First-principles data

Crystal, Space group, Case, Method, Remark, Kinematic threshold energy Eth of incident Xe ions for any lasting lattice damage [eV], Minimum incident electron energy to transfer the threshold displacement energy (any surviving defect) [keV]
alumina, -, "recoil event initiated on the aluminum sublattice, corundum structure, PKA coordinated by 6 O, 190-atom supercell at 0 K, recoil direction [0.05 0.95 -1 -0.04], 38° from the direction to a bonded neighbor, impact parameter 0.8 Å with the O atom 4.3 Å ahead", r2SCAN molecular dynamics, this method missed its lab check in oxides; from the kinematics of one head-on collision with a free atom, 29.0, 173
Si, Fd-3m, "recoiling Si atom, bonded to 4 Si, 144-atom cell at 0 K, kicked along [0.84 -0.49 -1], 15° from pointing at a bonded neighbour, on a line that passes 0.6 Å from the Si atom 2.3 Å ahead", r2SCAN molecular dynamics, "not checked against measurements; may be too low, as the damage wasn't relaxed; from the kinematics of one head-on collision with a free atom", 23.6, 153
hexagonal aluminum nitride, "P6_3mc, No. 186", "recoil event initiated on the nitrogen sublattice, wurtzite phase, primary knock-on atom with 4 Al nearest neighbors, 192-atom simulation cell, T = 0 K, initial velocity along [0.11 0.08 -0.19 -1], 10° from the vector to a nearest neighbor, aimed 0.3 Å wide of the Al atom 1.9 Å ahead", r2SCAN molecular dynamics, not checked against measurements; from the kinematics of one head-on collision with a free atom, 141, 252
Ge, Fd-3m, "recoiling Ge atom, bonded to 4 Ge, 144-atom cell at 0 K, kicked along [0.69 1 -0.38], 54° from pointing at a bonded neighbour, on a line that passes 1.3 Å from the Ge atom 4.5 Å ahead", r2SCAN molecular dynamics, "not checked against measurements; may depend on the cell's size, as an interstitial ended nearer an image of its vacancy; from the kinematics of one head-on collision with a free atom", 28.3, 557